When Cu2HgSiSe4 (No. 121) is calculated with DFT (r2SCAN), the phonon band center is 157 cm^-1, the Debye temperature θ_D from the average phonon frequency is 302 K, the maximum phonon gap is 155 cm^-1, the zero-point energy (ZPE) is 29.3 meV per atom and the mass-specific isochoric heat capacity at 298 K is 0.279 J g⁻¹ K⁻¹.

We ran DFT (r2SCAN) on LaSc3S6 (P21/m) and found that its average phonon frequency of the La atoms is 118 cm^-1, its average phonon frequency of the Sc atoms is 199 cm^-1 and its average phonon frequency of the S atoms is 235 cm^-1.

When the calcium gold fluoride CaAu2F8 (No. 97) is calculated with DFT (r2SCAN), the average phonon frequency of the Ca atoms is 208 cm^-1, the average phonon frequency of the Au atoms is 147 cm^-1 and the average phonon frequency of the F atoms is 313 cm^-1.

When the nickel molybdenum oxide Ni2Mo3O8 (No. 186) is calculated with r²SCAN+U, the average phonon frequency of the Ni atoms is 215 cm^-1, the average phonon frequency of the Mo atoms is 282 cm^-1 and the average phonon frequency of the O atoms is 485 cm^-1.